Simulation summary

## a-ScO1.29N0.14–ML MoS2 interface
r²SCAN results
remark: a learned potential made the glass; this method failed its lab check
insulator mass density ρ: 3.642 g cm⁻³
ε_inf (insulator): 4.440

## a-Al0.9Nb0.1O1.6–GaN interface
r²SCAN results
remark: a learned potential made the glass
insulator mass density ρ: 3.175 g cm⁻³
ε_inf (insulator): 2.882

## a-Al0.7Si0.3N1.1–4H-SiC interface
r²SCAN results
remark: a learned potential made the glass
insulator mass density ρ: 2.950 g cm⁻³
ε_inf (insulator): 4.165

## amorphous Ca0.9Pr0.1O1.05 on GaN
r²SCAN results
remark: a learned potential made the glass
insulator mass density ρ: 3.414 g cm⁻³
ε_inf (insulator): 3.483

## amorphous TiO2 on Si
r²SCAN results
remark: a learned potential made the glass; this method failed its lab check
insulator mass density ρ: 3.211 g cm⁻³
ε_inf (insulator): 4.547

## a-Ti0.8Mg0.2O1.8–4H-SiC interface
r²SCAN results
remark: a learned potential made the glass
insulator mass density ρ: 3.216 g cm⁻³
ε_inf (insulator): 4.229

## a-Sc0.9Ca0.1O1.45–4H-SiC interface
r²SCAN results
remark: a learned potential made the glass
insulator mass density ρ: 3.624 g cm⁻³
ε_inf (insulator): 4.092

## amorphous Sr0.8Al0.2O1.1 on 4H-SiC
r²SCAN results
remark: a learned potential made the glass
insulator mass density ρ: 4.175 g cm⁻³
ε_inf (insulator): 3.142

## a-Ti0.7Zr0.3O2–4H-SiC interface
r²SCAN results
remark: a learned potential made the glass
insulator mass density ρ: 3.788 g cm⁻³
ε_inf (insulator): 4.519

## a-Al0.7Er0.3O1.5–GaAs interface
r²SCAN results
remark: a learned potential made the glass; this method failed its lab check
insulator mass density ρ: 5.080 g cm⁻³
ε_inf (insulator): 3.036

## amorphous Al1O0.6N0.6 on GaN
r²SCAN results
remark: a learned potential made the glass
insulator mass density ρ: 3.007 g cm⁻³
ε_inf (insulator): 3.534

## a-Sc0.8Zn0.2O1.4–GaN interface
r²SCAN results
remark: a learned potential made the glass
insulator mass density ρ: 4.066 g cm⁻³
ε_inf (insulator): 4.214

## a-Al0.8P0.2O1.7–GaN interface
r²SCAN results
remark: a learned potential made the glass
insulator mass density ρ: 2.530 g cm⁻³
ε_inf (insulator): 2.348

## a-Al0.6Sc0.4O1.5–4H-SiC interface
r²SCAN results
remark: a learned potential made the glass
insulator mass density ρ: 3.272 g cm⁻³
ε_inf (insulator): 3.285

## a-TiO2–ML MoS2 interface
r²SCAN results
remark: a learned potential made the glass; this method failed its lab check
insulator mass density ρ: 3.211 g cm⁻³
ε_inf (insulator): 4.547

## a-Sc0.8B0.2O1.5–GaN interface
r²SCAN results
remark: a learned potential made the glass
insulator mass density ρ: 3.402 g cm⁻³
ε_inf (insulator): 3.839

## a-Ca0.9La0.1O1.05–GaN interface
r²SCAN results
remark: a learned potential made the glass
insulator mass density ρ: 3.444 g cm⁻³
ε_inf (insulator): 3.484

## amorphous Sc0.8Ta0.2O1.7 on InAs
r²SCAN results
remark: a learned potential made the glass; this method failed its lab check
insulator mass density ρ: 4.777 g cm⁻³
ε_inf (insulator): 4.193

## a-Al0.7Ga0.3O1.5–ML WSe2 interface
r²SCAN results
remark: a learned potential made the glass; this method failed its lab check
insulator mass density ρ: 3.604 g cm⁻³
ε_inf (insulator): 2.867

## a-Al0.9Y0.1O1.5–GaN interface
r²SCAN results
remark: a learned potential made the glass
insulator mass density ρ: 3.251 g cm⁻³
ε_inf (insulator): 2.806

## a-SrO–4H-SiC interface
r²SCAN results
remark: a learned potential made the glass
insulator mass density ρ: 4.264 g cm⁻³
ε_inf (insulator): 3.365

## amorphous Ti0.7Ca0.3O1.7 on 4H-SiC
r²SCAN results
remark: a learned potential made the glass
insulator mass density ρ: 3.287 g cm⁻³
ε_inf (insulator): 4.144

## a-Ti0.7Al0.3O1.85–Si3Ge interface
r²SCAN results
remark: a learned potential made the glass; this method failed its lab check
insulator mass density ρ: 3.023 g cm⁻³
ε_inf (insulator): 3.773

## amorphous Al0.9Ho0.1O1.5 on Si
r²SCAN results
remark: a learned potential made the glass; this method failed its lab check
insulator mass density ρ: 3.687 g cm⁻³
ε_inf (insulator): 2.802